We ran r2SCAN ΔSCF on r2SCAN+rVV10 geometries on a surface N atom (bonded to 2 Si, and to Zr of the adsorbate; level with the adsorbate-free surface's top heavy atom; one of 2 alike) beside reacted ZrCl4 (split into Cl2Zr (on N and Si) and 2 × Cl (on Si)) on clean (10-10) surface of β-Si3N4 (at a coverage of 0.76/nm²) (remark: its lab check passed, but had no case like this; other products may be lower) and found that its core-level N 1s binding energy (from the vacuum level of the adsorbate-free surface, calibrated to one measured line) is 403.14 eV, its core-level N 1s binding-energy shift (relative to the substrate's own line) is -0.37 eV, its initial-state part of the N 1s shift (relative to the substrate's own line) is -0.02 eV and its final-state (screening) part of the N 1s shift (relative to the substrate's own line) is -0.35 eV.